Simulation summary

Calculations on O replacing P next to O replacing P in ZB indium phosphide (charge 0, C2v symmetry, atom: the other of the defect's two O, with 3 In as neighbours) with r2SCAN meta-GGA yield an on-site force constant along the stiffest axis (all other atoms fixed) of 8.70 eV/Å², an on-site IFC (intermediate axis, other atoms fixed) of 7.32 eV/Å² and a minimum principal value of the onsite force-constant tensor Φii (all other atoms clamped) of 2.00 eV/Å².

Calculations on an O atom (bonded to 1 In and 2 Ga at 1.90 to 2.07 Å) in amorphous In-Ga-Zn oxide (In:Ga:Zn = 3:2:1) (defect-free, quenched sample 3) with HSE06 on r2SCAN geometries (remark: such values missed their lab check; a learned potential made the glass) yield a C_Q(¹⁷O) of 4.39 MHz.

With r2SCAN on r2SCAN+rVV10 geometries, we obtain for a surface Ir atom (bonded to 9 Ir, and to Cl and Si of the adsorbate; 0.1 Å above the adsorbate-free surface's top heavy atom) beside intact adsorbed SiCl2 on uncovered (111) face of iridium (coverage 0.98 per nm²) (remark: at best metastable, as a reacted form is lower) a ground-state QTAIM charge of Ir of 0.04 e and a final-state Bader charge of Ir, including the core-hole charge of -0.11 e.

With a mean-field microkinetic model on r2SCAN+rVV10//rev-vdW-DF2 (worse than guessing on published processes), we obtain for thermal ALD of MoSi2 on Si-terminated hexagonal MoSi2(10-11) from MoBr4, then SiH3CH3 (doses: 10 Pa for 2 s then 100 Pa for 10 s, with 5 s purges) (remark: this model missed its lab check; growth from the precursor alone may be false; some by-products' volatility is assumed; saturation is unsure, as dense layers rebuild the surface; self-limited growth, off the film's composition, with solid C favoured) a net Mo GPC at 300 °C of 1.8 atoms/nm² and a net Si GPC at 300 °C of 1.3 atoms/nm².

With RPBE//rev-vdW-DF2, we obtain for the reaction Rh(CH2CHCHCH2)(Cp)* + O* → Rh(CH2CHCHCH2)* + cyclo[CH(O)CHCHCHCH]* on Rh(211) precovered with 7.9 O per nm² (1.78 nm² cell) (remark: the layer rearranges into a higher form than its reference, and a lower one may exist; the surface itself rearranges; only an estimate, as no saddle converged) an activation barrier with respect to the separately adsorbed reactants of 4.11 eV.

With HISS, we obtain for B on N's site in BN (F-43m) (net spin 0 μB at charge +2 and 1 μB at charge +1) (remark: a lower electronic state was found; the spin is unsure; such barriers missed their lab check, and real ones can be far lower) an Eb,p (classical, CC diagram, q = +1 before capture) of 0.04 eV and an Eb (Marcus), hole capture, q = +1 of 0.05 eV.

Calculations on Be replacing Al next to Ti replacing Al in wurtzite aluminum nitride (P63mc, #186) (charge +1, spin 1/2, about Cs symmetry, nucleus: Ti with 4 N at 1.91 Å, part of the defect, 5.0 Å from the atom with the most spin) with HSE06 hybrid DFT (remark: not checked against measurements) yield a ⁴⁷Ti QCC of 12.3 MHz and an EFG asymmetry parameter η of 0.00.

With LAK with a full core hole on r2SCAN geometries, we obtain for a hydroxyl's O at interstitial H (charge +1) in amorphous In-Ga-Zn oxide (In:Ga:Zn = 1:1:2) (remark: such values missed their lab check; a learned potential made the glass; some sites include a lasting rearrangement of the glass) a mean O K-edge absorption threshold energy over the 3 sites coordinated to 1 In and 1 Ga (defined at 0.25 Mb, 1 eV broadening, energy axis calibrated on the measured ZnO peak) of 533.28 eV, a mean O K-edge absorption onset over the 3 sites bonded to 1 In, 1 Ga and 1 Zn (cross-section threshold 0.25 Mb, 1 eV broadening, calibrated to the measured ZnO peak) of 534.00 eV, a mean O K-edge absorption threshold energy over the 9 sites coordinated to 1 In and 2 Zn (defined at 0.25 Mb, 1 eV broadening, energy axis calibrated on the measured ZnO peak) of 533.48 eV, an O K-edge onset for O bonded to 3 Zn (σ = 0.25 Mb, 1 eV broadening, calibrated to expt. ZnO peak, avg. of 3 sites) of 533.30 eV, a normalized first moment of the O K-edge absorption spectrum over 528–548 eV (1 eV broadening, calibrated to the measured ZnO peak, 34-site average) of 539.34 eV and a center of gravity of the O K-edge absorption spectrum between 528 and 548 eV (broadened by 1 eV, calibrated against the measured peak of ZnO, lowest of 34 sites) of 539.02 eV.

Calculations on Be-alloyed rock-salt MgO containing 6 Be in place of Mg per 16 formula units (one quasi-random cell, stress-free, space group P1, pseudocubic axes a ≤ b ≤ c) with DFT (PBEsol) (remark: not checked against measurements; the rock-salt cell is probably only metastable; the rock-salt cell is far from its ideal form; includes local shifts around the defects) yield a polar displacement parallel to a averaged over magnesium sites of 0.003 Å, a b component of the average Mg polar displacement of 0.055 Å, a mean Mg polar displacement ⟨uc⟩ of 0.072 Å and a P_ion (formal charges) of 18.8 μC cm⁻².

Calculations on the bound Cl–vacancy pair, with the vacancy on the Ru site, in RuO2 (ruthenium(IV) oxide) (P42/mnm, #136) (Cl next to 1 O, including the vacancy's formation, Cl taken from HCl with release of H2, removed Ru referred to the pure element) with RPBE on rescaled r2SCAN geometries (remark: not checked against measurements; run without spin, though r2SCAN would give the crystal moments) yield a dissolution energy neglecting zero-point vibrations of 6.02 eV and a solution energy E_sol with r²SCAN ZPE of 6.03 eV.

Calculations on S replacing O in α-tellurium dioxide (P41212, #92) with r2SCAN with HSE06 band edges (remark: the host's gap may be too narrow) yield a transition level ε(4+/0) measured from the VBM of 1.43 eV and a transition level ε(4+/0) measured down from the CBM of 2.73 eV.

Calculations on Hf replacing W in WSi2 (tungsten disilicide) (I4/mmm, #139) with r2SCAN meta-GGA (remark: not checked against measurements; may not be converged with the cell's size) yield a Hf impurity formation energy, referenced to bulk Hf and bulk W of 0.52 eV.

With harmonic transition-state theory on r2SCAN+rVV10//rev-vdW-DF2, we obtain for the reaction Si(CH3)(N(CH3)2)* → SiN(CH3)2* + CH3* on W(110) (remark: the same calculation in rev-vdW-DF2 missed its lab check on barriers) a log10 of the forward rate constant in s⁻¹ at 200 °C of 1.8, a log10 of the forward rate constant in s⁻¹ at 300 °C of 3.7, a log10 of the forward rate constant in s⁻¹ at 400 °C of 5.0 and a common logarithm of the rate constant of the back reaction in s⁻¹ per site, at 300 °C and unit coverages of -0.8.

Calculations on the reaction TaH3* → TaH2* + H* on N-terminated ε-TaN(10-11) with r2SCAN+rVV10//rev-vdW-DF2 (remark: the same calculation in rev-vdW-DF2 missed its lab check) yield an energy barrier for the surface reaction from the adsorbed initial state of 0.70 eV.

With ωB97M-V//r2SCAN+rVV10 with a CCSD(T) cluster correction, we obtain for the etch step (*O)Si(CH3)3 + HF(g) + H2O(g) → (*O)SiF(CH3)2 + CH4(g) + H2O(g) (HF replacing CH3, with H2O as the proton's relay) on α-cristobalite SiO2(101) with 2.4 OSiMe3 and 2.4 OH per nm² (1.63 nm² cell) (remark: not checked against measurements) a co-adsorption energy of both molecules before reaction (negative if bound) of -1.30 eV, an energy of the separated products relative to the separated reactants of -1.90 eV, a reaction energy from the separated reactants to the adsorbed products, before desorption of -2.33 eV and a desorption energy of the two gaseous products together of 0.44 eV.

With r2SCAN on r2SCAN+rVV10 geometries, we obtain for the reaction La-O + HBr → La-Br + H-O of one molecule with one La-O bond in amorphous La2O3 (at one 2.36 Å bond picked for a low product, with the attacked La bonded to 6 O, and the leaving O to 3 La at angles of 105° and 114° to the bond) (remark: the same calculation in r2SCAN+rVV10 missed its lab check on reaction energies; a learned potential made the glass; other bonds change too; the search is unsure in glasses with a metal; the molecule falls apart with no barrier; the attacked bond doesn't fully break) an energy of reaction from the separated gas molecule and glass, negative when energetically favored of -2.45 eV.

Calculations on Si replacing Hf next to Cu in an interstitial position in monoclinic hafnia (P21/c, #14) (charge +1) with r2SCAN meta-GGA yield an avg. Bader charge (2 O sites, 1.6 Å from defect center) of -1.43 e, a q_Bader(O) for one atom 2.1 Å from the defect center of -1.29 e, a q_Bader(O) for one atom 2.4 Å from the defect center of -1.47 e, a net Bader charge of one oxygen atom located 2.6 Å from the center of the defect, for the lower-valued of 2 kinds of site there of -1.47 e, a Bader charge of one O atom 2.6 Å from the defect center (higher value of the 2 types at that distance) of -1.30 e and a q_Bader(O) for one atom 2.7 Å from the defect center of -1.47 e.

With RPBE//rev-vdW-DF2, we obtain for the reaction HBr* → Br* + H* on Si-terminated NbSi2(10-12) precovered with 6.5 Br per nm² (1.53 nm² cell) (remark: not checked against measurements; the surface itself rearranges) a ΔE_rxn (species adsorbed separately) of -0.16 eV.

Calculations on a Zn atom (bonded to 3 O and 1 H; to 5 O without the defect; 1.67 Å from the defect) at an O vacancy holding one H (charge -1; as H on metal; the missing O was bonded to 1 Ga and 3 Zn; nearest metals Zn at 1.7 Å, Ga at 1.8 Å, Zn at 2.1 Å, Zn at 2.1 Å and Ga at 3.4 Å) in amorphous phase of In-Ga-Zn-O with 1:3:6 cation stoichiometry with r2SCAN meta-GGA (remark: not checked against measurements; a learned potential made the glass; it may ionize in a larger cell; metals trap two of the electrons, and in HSE06 such forms are almost never as stable as charge +1; without the cell's charged background, about 0.2 eV higher per unit of positive charge; with the core hole its sign may differ) yield an initial-state ΔBE(Zn 1s) vs. the Zn mean in the defect-free film of 0.15 eV and an initial-state Zn 1s core-level binding energy shift relative to the same atom in the defect-free structure of 0.55 eV.

With r2SCAN+rVV10//rev-vdW-DF2, we obtain for CH3N(CH2)CH2CH2N(CH3)CH3 adsorbed on Al/Co-terminated CoAl(110) precovered with 4.4 AlCl per nm² (0.91 nm² cell) (remark: the same calculation in rev-vdW-DF2 missed its lab check on clean surfaces; the slab's lower magnetic state isn't used) an energy of formation from CH4(g), NH3(g) and H2(g) of 5.59 eV and a shift in adsorption energy vs. the clean surface (positive if weaker) of 0.37 eV.

Calculations on the gas-phase reaction HfCl(OMe)3 → Hf(OMe)3 + Cl with PBE0-D3(BJ) (remark: not checked against measurements) yield a ΔS(298 K, 1 bar) for the reaction of 151 J/(mol K).

Calculations on Sr on Zr's site in ZrSiO4 (I41/amd) with r2SCAN meta-GGA yield a strontium Bader net charge at a total defect charge of 0 of 1.61 e and a strontium Bader net charge at a total defect charge of -2 of 1.61 e.

With ωB97M-V//r2SCAN+rVV10, we obtain for the ligand transfer F* + HI → I* + HF, which hands I to a top Al atom (originally bonded to 6 F) on α-AlF3(01-12) at its sixfold site (1.92 nm² cell) (remark: r2SCAN+rVV10 missed its lab check on barriers; a higher saddle may lie on the way; the barrier may be largely the molecule's release from another site) an activation barrier relative to the adsorbed state of 1.07 eV, an ETS relative to the separated reactants of 0.27 eV, an Ea,rev (from the adsorbed products) of 1.29 eV and an overall activation barrier including product desorption (maximum energy increase from any state to a subsequent one) of 1.47 eV.

Calculations on the transition state for the abstraction channel leading to Si(CH3)3 + CH3Cl in the gas-phase reaction of SiCl(CH3)3 with CH3 (doublet path) with ωB97X-D3(BJ) yield an abs(ν_imag) of 358 cm⁻¹, a Hirshfeld charge of the first reactant fragment of -0.04 e and a net unpaired spin population on the atoms from the first reactant of 0.71.